intermetallic W7Ni6 (R-3m), (10-11) surface, 12.2 Å thin film; vdW-DF-cx; work function: 4.2 eV
Ta6Mo6S11NSe12, sheet; r2SCAN meta-GGA (remark: doubtful); work function: 5.9 eV
MnAuO3 (manganese gold oxide) (P2_1/m), (100) surface, 17.8 Å thin film; r2SCAN meta-GGA (remark: not the ground state); work function: 5.7 eV
intermetallic Nb5AlSn2 (I4/mcm), (101) surface, 9.2 Å thin film; DFT (PBEsol); work function: 4.1 eV
intermetallic IrCo3Ni2 (P3m1), (11-20) surface, 5.1 Å thin film; DFT-LDA; work function: 4.7 eV
HfCrP (hafnium chromium phosphide), (001) film, approx. thickness 8 Å, Zr instead of the outermost Hf; HISS; work function: 3.6 eV
dibarium nitride (R-3m), (10-11) surface, 10.1 Å thin film; HSE06 hybrid DFT; work function: 2.0 eV
intermetallic HfRhNiSn (F-43m), (110) surface, 9.0 Å thin film; r2SCAN+rVV10; work function: 4.2 eV
intermetallic Ni3AuInBi (P3m1), (11-20) surface, 6.6 Å thin film; r2SCAN meta-GGA; work function: 4.5 eV
Mg2YAg, (110) film, about 7 Å thick, with Hg for the outermost Mg; HSE06 hybrid DFT; work function: 3.6 eV
intermetallic PtPd3Ni4 (I4/mmm), (100) surface, 5.7 Å thin film; DFT (PBEsol); work function: 5.1 eV
intermetallic Mg4Ag5Sn (P4/mmm), (110) surface, 7.2 Å thin film; MVS; work function: 4.1 eV